With r²SCAN, we obtain for SrGe7P12 (space group R-3, no. 148) a per-axis rms displacement of Sr atoms from equilibrium at 298 K of 0.347 Å, a per-axis rms displacement of Ge atoms from equilibrium at 298 K of 0.088 Å and a per-axis rms displacement of P atoms from equilibrium at 298 K of 0.091 Å.
Calculations on rock-salt MgSe (space group Fm-3m, no. 225) with r²SCAN yield a Raman efficiency (strongest line) of 0 ×10⁻⁹ per cm per sr, a total Raman scattering efficiency S of 0 ×10⁻⁹ per cm per sr and a mean ε∞ of 5.76. Experiment gives MgSe (Fm-3m) an electronic permittivity of 5.95 (rock-salt).
Calculations on electrons in half-Heusler ScPtSb (space group F-43m) with r2SCAN + spin-orbit coupling (remark: The undoped crystal's own electrons and holes change the coefficient by 10 μV/K or more up to 10¹⁸ per cm³ at 600 K and up to 10¹⁹ at 900 K, and the second set's often at heavier doping and lower temperature too. Those values, of which some even have their sign reversed, hang on the gap, and on giving electrons and holes the same relaxation time. HSE06 gives these bands a gap of 0.79 eV) yield a thermopower S with 1e+18 carriers/cm³ at 300 K of -639 μV K⁻¹, a thermopower S with 1e+19 carriers/cm³ at 300 K of -441 μV K⁻¹, a thermopower S with 1e+20 carriers/cm³ at 300 K of -246 μV K⁻¹ and a thermopower S with 1e+21 carriers/cm³ at 300 K of -83 μV K⁻¹.
Calculations on YB2C2 (space group P4/mbm, no. 127) with HSE06 + spin-orbit coupling yield a S_undoped(300 K) of -4 μV K⁻¹, a S_undoped(600 K) of -9 μV K⁻¹ and a S_undoped(900 K) of -12 μV K⁻¹.